With optB88-vdW//rev-vdW-DF2, we obtain for bond scission in adsorbed SiCl3F yielding SiCl3* + F* on the Si/Ti-terminated (131) plane of the C54 polymorph of TiSi2 (Miller indices for a < b < c) (remark: the same calculation in rev-vdW-DF2 missed its lab check; the path may rise further; only an estimate, as no saddle converged; further bonds break past the saddle) an activation barrier relative to the adsorbed reactant of 0.12 eV and an E_TS relative to the gas-phase reactant of -0.72 eV.

Calculations on sodium substituting for gallium (Na_Ga) in beta-Ga2O3 (C2/m) (6-fold O-coordinated Ga site, mean distance 2.00 Å, total magnetic moment 1 μB for q = -1 and 0 μB for q = -2) with DD-r2SCAN (remark: such values missed their lab check) yield a vertical photoluminescence energy for electron capture at charge -1 of 1.89 eV and a vertical defect-to-conduction-band transition energy, initial charge -2 of 4.57 eV.

Calculations on carbon substituting for oxygen (C_O) in monoclinic ZrO2 (P21/c) (O site surrounded by 3 Zr atoms averaging 2.09 Å away, m_tot(q = +5) = 1 μB, m_tot(q = +4) = 0 μB, q = +4 not in its ground-state configuration) with HISS (remark: it has rearranged away from the named sites; one charge is never the lowest (negative U); the host also self-traps holes; such barriers missed their lab check, and real ones can be far lower) yield a classical thermal barrier for hole capture from the 1D configuration-coordinate model, starting charge state +4 of 0.33 eV and a Marcus barrier for hole capture in charge state +4 of 0.24 eV.

Calculations on outward diffusion of O at the Co/Si-terminated CoSi(100) surface (the most weakly bound atom of an adsorbed layer of 5.1 O atoms/nm² (4 per cell), with the others left on the surface, from its most stable site up to 2.15 Å deep to that on the surface) with BEEF-vdW + harmonic transition-state theory on rescaled rev-vdW-DF2 geometries and vibrations (remark: not checked against measurements; rough, as the saddle is mainly a motion of other atoms; the saddle leads to a state with another adatom moved) yield a common logarithm of the first-order rate constant (s⁻¹) at 200 °C of 11.6, a common logarithm of the first-order rate constant (s⁻¹) at 300 °C of 11.8 and a common logarithm of the first-order rate constant (s⁻¹) at 400 °C of 12.0.